r²SCAN run on Rh2Ni3 in R-3m, No. 166, (10-11) facet, 4.5 Å thick layer (remark: doubtful) finished: surface formation energy = 2.41 J/m2
WC run on BaAu2GaAl in I-4m2, No. 119, (100) facet, 4.5 Å thick layer finished: density of electronic states g(E) within roughly 0.2 eV on either side of the Fermi level = 0.985 states/eV per atom
BEEF-vdW run on TiAu2Cu in P4/mmm, No. 123 finished: density of electronic states g(E) within roughly 0.4 eV on either side of the Fermi level = 0.654 states/eV per atom, electron spin polarization in an energy window around EF = 11.36 %, largest local magnetic moment (spin contribution) = 0.612 Bohr magnetons
optB88-vdW run on Ir2Co5 in R-3m, (11-20) surface, 5.2 Å film finished: work function = 4.63 eV
PBEsol+DMFT run on Ti8Ir2Ga in C2/m, No. 12 finished: largest local d moment surviving at long times in the paramagnet = 0.218 Bohr magnetons, largest equal-time local magnetic moment of any d shell = 1.657 Bohr magnetons, mass enhancement factor = 1.213
r²SCAN run on CaRu2Ga3 in Cmcm, No. 63, (110) facet, 6.0 Å thick layer finished: calculated bandgap = 0.00 eV
HSE06 run on ScMoCr4 in F-43m, No. 216 finished: heat of formation = 0.82 eV/atom
LDA run on ZnIn2S4 in P63mc, sheet, 1 layer (remark: doubtful) finished: work function = 6.78 eV
PBEsol run on ScPt3Ga3 in R-3 finished: density of electronic states g(E) within roughly 0.4 eV on either side of the Fermi level = 0.285 states/eV per atom
PBEsol run on Ca2Au3Bi in P6/mmm, No. 191, Ti substitutional on Ca (next to 12 Au and 2 Ca), 1-in-12 replacement finished: substitution energy = 1.80 eV
PBEsol run on Y8Ge5Te in I-4, No. 82, neutral Te self-interstitial, 28-atom supercell, referenced to the pure elements finished: formation enthalpy = 0.59 eV
LDA+U run on BaTiAs2O8 in C2/m, No. 12, neutral antisite Ti on the As sublattice, simulation box of 36 atoms (remark: doubtful: the moment doesn't fit the electron count, so bands are partly filled on this k-mesh) finished: cell spin magnetic moment = 0.716 Bohr magnetons, largest local magnetic moment (spin contribution) = 0.098 Bohr magnetons
AM05 run on ordered Cd0.4Zn0.6S0.8Se0.2 in I-4m2, No. 119 finished: calculated bandgap = 1.59 eV
v2-sregTM run on Sr3SSe2 in Immm, (010) surface, 12.3 Å film finished: electron affinity (EA) = 2.22 eV
r²SCAN run on PtPd3Te8 in P-3m1, No. 164, In substitutional on Pd (site 2 of 2), 1-in-9 replacement finished: substitution energy = 0.35 eV
DD-RSH-CAM run on Ag2ZnSiO4 in Pc finished: calculated largest eigenvalue gap in the neighborhood of the Fermi level = 3.765 eV, calculated energy separation between the highest filled and lowest empty states = 3.765 eV
HSE06 run on alpha-cristobalite GeO2 in P41212, (001) surface, 7.2 Å film finished: calculated Eg^dir = 3.972 eV; vs observed: bulk GeO2 (rutile, P42/mnm): optical gap 5.35 eV (direct-allowed transition)
PBEsol run on FeGe2, (100) film, about 9 Å thick, with Si for the outermost Ge finished: total magnetic moment per atom = 0.36 μB/atom
PBEsol run on WAlC2 in P3m1, No. 156, Si substitutional on C (next to 1 Al and 3 W), 1-in-18 replacement finished: substitution energy = 1.20 eV
HSE06 run on ordered Hf0.5Zr0.5STe, 2D form finished: calculated energy separation between the highest filled and lowest empty states = 0.070 eV
HSE06 run on ZrWN in P4/nmm, No. 129 finished: density of electronic states g(E) within roughly 0.4 eV on either side of the Fermi level = 0.665 states/eV per atom
PBEsol run on CaMg5As4 in P-3m1, No. 164 finished: volume = 21.9 Å^3/atom
HSEsol run on BaNi2Ga2 in I4/mmm, No. 139, (100) facet, 10.4 Å thick layer finished: work function = 3.23 eV
HSE06 run on ordered CuBS0.5Se1.5 in C2, No. 5, Ag substitutional on Cu, 1-in-8 replacement finished: substitution energy = 0.73 eV
LDA run on BeTl2GeTe4 in I-42m, No. 121, (001) facet, 16.4 Å thick layer (remark: doubtful: it includes the strain energy of another functional's geometry) finished: surface formation energy = 0.68 J/m2
r²SCAN run on BeZn4S5 in I-4m2, No. 119, (100) facet, 5.6 Å thick layer finished: electron affinity (EA) = 3.70 eV
HSEsol run on ordered Mg0.5Zn0.5Se in Pmn2_1, No. 31, (100) facet, 6.1 Å thick layer (remark: doubtful: it includes the strain energy of another functional's geometry) finished: surface formation energy = 0.50 J/m2
r²SCAN run on ScPd2Pb in Fm-3m, No. 225, (110) facet, 4.7 Å thick layer finished: work function = 3.85 eV
r²SCAN run on Mn2AlB2 MAB phase, Sn substitutional on Al, 1-in-5 replacement (remark: doubtful: the cells may be in different spin or electronic states, so their differences needn't come from the stated change) finished: electron spin polarization in an energy window around EF = 20.78 %, cell spin magnetic moment = 5.904 Bohr magnetons, largest local magnetic moment (spin contribution) = 0.947 Bohr magnetons
PET-OMAD-S (machine-learned potential) run on NaCd2InS4 in I-42m, No. 121, (100) facet, 9.0 Å thick layer finished: surface formation energy = 0.56 J/m2
r²SCAN run on Mn5Si3-type Zr5Si3 in P6_3/mcm, No. 193, Cr substitutional on Zr (8-fold site), with 5% chromium finished: density of electronic states g(E) within roughly 0.4 eV on either side of the Fermi level = 0.526 states/eV per atom
PBEsol run on MnFeGe in Pmmn, No. 59, (010) facet, 9.4 Å thick layer finished: total magnetic moment per atom = 1.69 μB/atom